DFT results

the Langmuir–Hinshelwood step cyclo[C(C(C)(CH2))CHCHCCHCH](a) + O(a) → cyclo[C(C(C)(CH))CHCHCCHCH](a) + OH(a) over Ru(10-11) was studied in r2SCAN+rVV10//rev-vdW-DF2 (remark: not checked against measurements), where its ΔE of reaction with adsorbates at infinite separation equals 0.51 eV.
Within HSE06-D3(BJ)//r2SCAN+rVV10, the reaction SiHCl3 → SiHCl2* + Cl* on clean Ge(100)-p(2×2) with buckled dimers (1.28 nm² supercell) (remark: not checked against measurements) is found to have a ΔE, separated reactants → adsorbed products of -1.85 eV.
the reaction TiBr4* + SiCl3* → TiBr3* + SiBrCl3* on Si-terminated C49-TiSi2(021) (axes a < c < b) was studied in RPBE//rev-vdW-DF2 (remark: this method puts whole depositions too far uphill; the surface itself rearranges), where its ΔE of reaction with adsorbates at infinite separation equals 0.20 eV.
Within optB88-vdW//r2SCAN+rVV10, the reaction OH* + EtOH → OEt* + H2O (EtOH = ethanol) on amorphous Ta2O5 with 4.7 OH/nm² (1.27 nm² supercell) (remark: not checked against measurements; one patch of a glass that a learned potential made; the slab has a lower form) is found to have a ΔE, separated reactants → adsorbed products of -0.99 eV, a net reaction energy with reactants and products at infinite separation of -0.37 eV and a reaction energy for desorption of the gaseous product of 0.61 eV.
Within optB88-vdW//rev-vdW-DF2, the reaction Sc(MeCp)2* → Sc(cyclo[C(CH2)CHCHCHCH])(MeCp)* + H* on Sc/Si-terminated ScSi(010) (axes c < a < b) (remark: this method puts whole depositions too far uphill) is found to have a ΔE of reaction with adsorbates at infinite separation of 0.02 eV.
Within optB88-vdW//rev-vdW-DF2, NCCHO(ads) → HCO(ads) + CN(ads) on Cu(111) (remark: not checked against measurements) is found to have a ΔE of reaction with adsorbates at infinite separation of 0.06 eV.
The reaction O-[C5H13O2Si]* + HfI4 → O-HfI3* + [C5H13O2Si]I at a full inhibitor layer of trimethoxy(propyl)silane (bound by Si(nPr)(OMe)3 + H* → SiC5H13O2* + CH4O; 2.8 per nm²) on amorphous SiO2 with 4.1 OH per nm² (1.45 nm² cell) was studied in HSE06-D3(BJ)//r2SCAN+rVV10 (remark: not checked against measurements; one patch of a glass that a learned potential made; the separated products may be too high; the slab has a lower form), where its net reaction energy with reactants and products at infinite separation equals -0.41 eV.
Within r2SCAN+rVV10, the reaction PhSH → SPh* + H* (by S-H scission; PhSH = benzenethiol) on amorphous HfO2 with 6.7 OH/nm² (1.19 nm² supercell) (remark: not checked against measurements; one patch of a glass that a learned potential made) is found to have a ΔE, separated reactants → adsorbed products of -1.02 eV.